formula	space group	system	theory	remark	result
bare Si(111), with adatoms and rest atoms (2×2)	-	surface Si atom (bonded to 4 Si; 1.3 Å below the surface's top heavy atom; one of 9 alike)	r2SCAN on r2SCAN+rVV10 geometries	the real surface's full reconstruction is left out	Q_Bader of Si (ground state) -0.15 e; final-state partial charge on Si from Bader analysis, including the charge of the core hole -1.21 e
amorphous SiO2 surface with OH at an areal density of 4.1 nm⁻²	-	Si atom (in C8H11O2Si; bonded to 2 O and C, and to O of the surface) of the adsorbed product of the step O-H* + SiPh(OMe)3 → O-SiPh(OMe)2* + MeOH, at a coverage of 0.69/nm²	r2SCAN on r2SCAN+rVV10 geometries	one small patch, and a learned potential made the glass; the surface is metastable, as it has a lower form; the product may have lower forms	Q_Bader of Si (ground state) 3.10 e; final-state partial charge on Si from Bader analysis, including the charge of the core hole 2.93 e; gain in QTAIM electron population of the adsorbate due to the core hole (exaggerates the charge transfer) 0.20
clean β-Si3N4(10-10) surface	-	surface Si atom (bonded to 3 N, and to Cl of the adsorbate; 0.4 Å above the adsorbate-free surface's top heavy atom) beside reacted AlMe2Cl (split into CH3Al (on N), CH3 (on Si) and Cl (on Si)), at a coverage of 0.76/nm²	r2SCAN on r2SCAN+rVV10 geometries	other products may be lower	Q_Bader of Si (ground state) 3.05 e; final-state partial charge on Si from Bader analysis, including the charge of the core hole 2.89 e
clean NiSi(010) surface (indexed in Pnma with b as the shortest axis)	-	surface Si atom (bonded to 5 Ni and Si, and to N of the adsorbate; 1.6 Å below the adsorbate-free surface's top heavy atom) beside reacted NF3 (split into N (on Ni and Si) and 3 × F (on Si)), at a coverage of 0.89/nm²	r2SCAN on r2SCAN+rVV10 geometries	the thin slab distorts; the surface is metastable, as it has a lower form; other products may be lower	Q_Bader of Si (ground state) 1.20 e; final-state partial charge on Si from Bader analysis, including the charge of the core hole 0.41 e
4H-SiC	P6_3mc, #186	point defect Si_{i}, 4H host, defect of charge -2 at the Si site having 4 C atoms between 1.88 and 1.89 Å away	r2SCAN meta-GGA	leaves out electrons in basins with no nucleus	average Bader charge of 2 Si atoms 1.0 Å from the defect center 1.52 e; Bader atomic charge at a single C site (distance to defect centre: 2.1 Å) -2.80 e; Bader atomic charge at a single C site (distance to defect centre: 2.2 Å) -2.77 e; average Bader charge of 2 C atoms 2.3 Å from the defect center -2.84 e; average Bader charge of 2 Si atoms 2.7 Å from the defect center 2.58 e; average Bader charge of 2 Si atoms 3.1 Å from the defect center 2.74 e
Si0.5Ge0.5(100), with OH on each dimer's Si and H on its Ge, on alternate sides of the row	-	surface Si atom (bonded to O, Si and Ge, and to C of the adsorbate; 1.4 Å below the adsorbate-free surface's top heavy atom) beside reacted InMe3 (split into C2H6In (on Ge and O) and CH3 (on Si)), coverage 0.82 per nm²	r2SCAN on r2SCAN+rVV10 geometries	one random arrangement of the alloy; other products may be lower	Q_Bader of Si (ground state) 1.75 e; final-state partial charge on Si from Bader analysis, including the charge of the core hole 0.76 e
clean Si-Co-Si trilayer-terminated CoSi2(111)	-	surface Si atom (bonded to 3 Co and 3 Si, and to F of the adsorbate; 0.2 Å below the adsorbate-free surface's top heavy atom; one of 3 alike) beside reacted ClF3 (split into Cl (on Si) and 3 × F (on Si)), at a coverage of 0.91/nm²	r2SCAN on r2SCAN+rVV10 geometries	other products may be lower	Q_Bader of Si (ground state) 1.14 e; final-state partial charge on Si from Bader analysis, including the charge of the core hole 0.38 e; range of initial-state Si 2p3/2 core-level shifts among like atoms (max − min) 0.05 eV